Calculated properties

Q: What does DFT-LDA give for the (11-20) surface of CsLiHgF6 in P312 (8.2 Å film) (remark: doubtful: it includes the strain energy of another functional's geometry)?
A: The surface energy is 0.4 J/m².

Q: What does DFT (r2SCAN) give for rhombohedral Ti2ScLaO6 in R3, rhombohedral?
A: The density of states N(E) averaged over approximately EF ± 0.4 eV is 0.437 states/eV per atom, the spin polarization ratio near the Fermi energy is 97.52 % and the max. atomic spin moment ms is 0.960 μB.

Task: estimate the SCAN+rVV10 result for Au3Ag in Pmm2.
Answer: reflectivity at 589 nm 71.22 %, refractive index at a wavelength of 589 nm 0.983, extinction coefficient at 589 nm 3.119, refractive index at a wavelength of 193 nm 1.427 and extinction coefficient at 193 nm 1.358

Task: estimate the DFT (r2SCAN) result for the Ga_Si defect (site 5 of 5) in triclinic CaSi2O5 (1/8 substitution).
Answer: calculated width of the largest electronic gap close to EF 4.644 eV and calculated E_LUMO − E_HOMO 0.370 eV